{"compound": "interstitial N2 in amorphous InGaZnO_x (In:Ga:Zn = 1:1:4)", "system": "mean over sites next to voids", "method": "r2SCAN + transition-state theory", "remark": "a learned potential made the glass; not checked against measurements; a lower hop is often missed; one hop doesn't show how mobile it is", "log10 of the lowest-barrier hop's rate per second (charge 0, N2 moves to another place, at 100 °C)": -12.0, "log10 of the lowest-barrier hop's rate per second (charge 0, N2 moves to another place, at 250 °C)": -5.0, "log10 of the lowest-barrier hop's rate per second (charge 0, N2 moves to another place, at 400 °C)": -1.1}